Relaxed structures from a DFT study of Sn (I41/amd); white-tin-type structure, in shear on (010) along [100]

They can include metastable forms, forms that only their symmetry keeps from distorting, and reference structures, such as a clean host or a free molecule. Many lattices were held, and may come from another functional.

The crystal (Sn), relaxed in r2SCAN with its shear strain held at 1.4% and its other strains free:
{"group": "Fddd", "origin": 2, "cell": {"a": 3.191, "b": 8.267, "c": 8.384}, "sites": [["Sn", "8b", 0.125, 0.125, 0.625]]}

The crystal (Sn), relaxed in r2SCAN with its shear strain held at 3.5% and its other strains free:
{"group": "C2/c", "cell": {"a": 8.185, "b": 3.19, "c": 5.889, "beta": 133.98}, "sites": [["Sn", "4e", 0, 0.1252, 0.75]]}

The crystal (Sn), relaxed in r2SCAN with its shear strain held at 7% and its other strains free:
{"group": "C2/c", "cell": {"a": 8.053, "b": 3.184, "c": 5.877, "beta": 132.73}, "sites": [["Sn", "4e", 0, 0.1327, 0.75]]}

The crystal (Sn), relaxed in r2SCAN with its shear strain held at 10.5% and its other strains free:
{"group": "C2/c", "cell": {"a": 7.93, "b": 3.178, "c": 5.87, "beta": 131.48}, "sites": [["Sn", "4e", 0, 0.1399, 0.75]]}

The crystal (Sn), relaxed in r2SCAN with its shear strain held at 14% and its other strains free:
{"group": "C2/c", "cell": {"a": 7.813, "b": 3.171, "c": 5.863, "beta": 130.16}, "sites": [["Sn", "4e", 0, 0.1499, 0.75]]}

The crystal (Sn), relaxed in r2SCAN with its shear strain held at 17.5% and its other strains free:
{"group": "C2/c", "cell": {"a": 7.643, "b": 3.226, "c": 5.655, "beta": 127.23}, "sites": [["Sn", "4e", 0, 0.2495, 0.75]]}

The crystal (Sn), relaxed in r2SCAN with its shear strain held at 12.25% and its other strains free:
{"group": "C2/c", "cell": {"a": 7.871, "b": 3.174, "c": 5.866, "beta": 130.82}, "sites": [["Sn", "4e", 0, 0.1451, 0.75]]}

The crystal (Sn), relaxed in r2SCAN with its shear strain held at 16.63% and its other strains free:
{"group": "C2/c", "cell": {"a": 7.676, "b": 3.223, "c": 5.657, "beta": 127.55}, "sites": [["Sn", "4e", 0, 0.2506, 0.75]]}

The crystal (Sn), relaxed in r2SCAN with its shear strain held at 15.75% and its other strains free:
{"group": "C2/c", "cell": {"a": 7.752, "b": 3.172, "c": 5.84, "beta": 129.33}, "sites": [["Sn", "4e", 0, 0.162, 0.75]]}

The crystal (Sn), relaxed in r2SCAN with its shear strain held at 16.19% and its other strains free:
{"group": "C2/c", "cell": {"a": 7.731, "b": 3.179, "c": 5.805, "beta": 128.87}, "sites": [["Sn", "4e", 0, 0.1761, 0.75]]}

The crystal (Sn), relaxed in PBEsol with its shear strain held at 1.4% and its other strains free:
{"group": "Fddd", "origin": 2, "cell": {"a": 3.154, "b": 8.195, "c": 8.31}, "sites": [["Sn", "8b", 0.125, 0.125, 0.625]]}

The crystal (Sn), relaxed in PBEsol with its shear strain held at 3.5% and its other strains free:
{"group": "C2/c", "cell": {"a": 8.112, "b": 3.152, "c": 5.837, "beta": 133.98}, "sites": [["Sn", "4e", 0, 0.1252, 0.75]]}

The crystal (Sn), relaxed in PBEsol with its shear strain held at 7% and its other strains free:
{"group": "C2/c", "cell": {"a": 7.976, "b": 3.155, "c": 5.751, "beta": 132.05}, "sites": [["Sn", "4e", 0, 0.1603, 0.75]]}

The crystal (Sn), relaxed in PBEsol with its shear strain held at 5.25% and its other strains free:
{"group": "C2/c", "cell": {"a": 8.045, "b": 3.152, "c": 5.797, "beta": 133.04}, "sites": [["Sn", "4e", 0, 0.1415, 0.75]]}

The crystal (Sn), relaxed in PBEsol with its shear strain held at 10.5% and its other strains free:
{"group": "C2/c", "cell": {"a": 7.811, "b": 3.197, "c": 5.575, "beta": 129.45}, "sites": [["Sn", "4e", 0, 0.2498, 0.75]]}

The crystal (Sn), relaxed in PBEsol with its shear strain held at 8.75% and its other strains free:
{"group": "C2/c", "cell": {"a": 7.873, "b": 3.199, "c": 5.57, "beta": 129.99}, "sites": [["Sn", "4e", 0, 0.2504, 0.75]]}

The crystal (Sn), relaxed in PBEsol with its shear strain held at 7.88% and its other strains free:
{"group": "C2/m", "cell": {"a": 5.562, "b": 3.203, "c": 3.025, "beta": 94.36}, "sites": [["Sn", "2b", 0, 0.5, 0]]}

The crystal (Sn), relaxed in PBEsol with its shear strain held at 7.44% and its other strains free:
{"group": "C2/c", "cell": {"a": 7.956, "b": 3.159, "c": 5.725, "beta": 131.69}, "sites": [["Sn", "4e", 0, 0.1696, 0.75]]}

The crystal (Sn), relaxed in PBEsol with its shear strain held at 8.32% and its other strains free:
{"group": "C2/c", "cell": {"a": 7.888, "b": 3.2, "c": 5.57, "beta": 130.13}, "sites": [["Sn", "4e", 0, 0.2474, 0.75]]}

The crystal (Sn), relaxed in PBEsol with its shear strain held at 17.5% and its other strains free:
{"group": "C2/c", "cell": {"a": 7.57, "b": 3.191, "c": 5.607, "beta": 127.29}, "sites": [["Sn", "4e", 0, 0.2487, 0.75]]}

The crystal (Sn), relaxed in PBEsol with its shear strain held at 12.25% and its other strains free:
{"group": "C2/c", "cell": {"a": 7.75, "b": 3.195, "c": 5.582, "beta": 128.91}, "sites": [["Sn", "4e", 0, 0.2501, 0.75]]}

The crystal (Sn), relaxed in PBEsol with its shear strain held at 15.75% and its other strains free:
{"group": "C2/c", "cell": {"a": 7.63, "b": 3.19, "c": 5.598, "beta": 127.82}, "sites": [["Sn", "4e", 0, 0.251, 0.75]]}

The crystal (Sn), relaxed in PBEsol with its shear strain held at 14% and its other strains free:
{"group": "C2/c", "cell": {"a": 7.69, "b": 3.193, "c": 5.59, "beta": 128.36}, "sites": [["Sn", "4e", 0, 0.248, 0.75]]}

The crystal (Sn), relaxed in RPBE with its shear strain held at 1.4% and its other strains free:
{"group": "Fddd", "origin": 2, "cell": {"a": 3.248, "b": 8.428, "c": 8.547}, "sites": [["Sn", "8b", 0.125, 0.125, 0.625]]}

The crystal (Sn), relaxed in RPBE with its shear strain held at 3.5% and its other strains free:
{"group": "C2/c", "cell": {"a": 8.343, "b": 3.248, "c": 6.003, "beta": 133.98}, "sites": [["Sn", "4e", 0, 0.1252, 0.75]]}

The crystal (Sn), relaxed in RPBE with its shear strain held at 7% and its other strains free:
{"group": "C2/c", "cell": {"a": 8.169, "b": 3.295, "c": 5.722, "beta": 130.47}, "sites": [["Sn", "4e", 0, 0.2496, 0.75]]}

The crystal (Sn), relaxed in RPBE with its shear strain held at 5.25% and its other strains free:
{"group": "C2/c", "cell": {"a": 8.23, "b": 3.299, "c": 5.714, "beta": 130.99}, "sites": [["Sn", "4e", 0, 0.2523, 0.75]]}

The crystal (Sn), relaxed in RPBE with its shear strain held at 4.37% and its other strains free:
{"group": "C2/c", "cell": {"a": 8.308, "b": 3.247, "c": 5.997, "beta": 133.65}, "sites": [["Sn", "4e", 0, 0.1282, 0.75]]}

The crystal (Sn), relaxed in RPBE with its shear strain held at 4.81% and its other strains free:
{"group": "C2/c", "cell": {"a": 8.291, "b": 3.247, "c": 5.961, "beta": 133.17}, "sites": [["Sn", "4e", 0, 0.1408, 0.75]]}

The crystal (Sn), relaxed in RPBE with its shear strain held at 6.12% and its other strains free:
{"group": "C2/c", "cell": {"a": 8.202, "b": 3.294, "c": 5.72, "beta": 130.74}, "sites": [["Sn", "4e", 0, 0.2502, 0.75]]}

The crystal (Sn), relaxed in RPBE with its shear strain held at 5.68% and its other strains free:
{"group": "C2/c", "cell": {"a": 8.217, "b": 3.296, "c": 5.717, "beta": 130.87}, "sites": [["Sn", "4e", 0, 0.2496, 0.75]]}

The crystal (Sn), relaxed in RPBE with its shear strain held at 10.5% and its other strains free:
{"group": "C2/c", "cell": {"a": 8.039, "b": 3.291, "c": 5.731, "beta": 129.39}, "sites": [["Sn", "4e", 0, 0.2515, 0.75]]}

The crystal (Sn), relaxed in RPBE with its shear strain held at 8.75% and its other strains free:
{"group": "C2/c", "cell": {"a": 8.103, "b": 3.293, "c": 5.727, "beta": 129.93}, "sites": [["Sn", "4e", 0, 0.2502, 0.75]]}

The crystal (Sn), relaxed in RPBE with its shear strain held at 14% and its other strains free:
{"group": "C2/c", "cell": {"a": 7.919, "b": 3.287, "c": 5.748, "beta": 128.3}, "sites": [["Sn", "4e", 0, 0.2485, 0.75]]}

The crystal (Sn), relaxed in RPBE with its shear strain held at 12.25% and its other strains free:
{"group": "C2/c", "cell": {"a": 7.983, "b": 3.285, "c": 5.749, "beta": 128.91}, "sites": [["Sn", "4e", 0, 0.2485, 0.75]]}

The crystal (Sn), relaxed in RPBE with its shear strain held at 17.5% and its other strains free:
{"group": "C2/c", "cell": {"a": 7.781, "b": 3.298, "c": 5.741, "beta": 127.07}, "sites": [["Sn", "4e", 0, 0.2541, 0.75]]}

The crystal (Sn), relaxed in RPBE with its shear strain held at 15.75% and its other strains free:
{"group": "C2/c", "cell": {"a": 7.851, "b": 3.288, "c": 5.749, "beta": 127.72}, "sites": [["Sn", "4e", 0, 0.2493, 0.75]]}

The crystal (Sn), relaxed in RPBE with its shear strain held at 13.13% and its other strains free:
{"group": "C2/c", "cell": {"a": 7.951, "b": 3.284, "c": 5.752, "beta": 128.63}, "sites": [["Sn", "4e", 0, 0.251, 0.75]]}
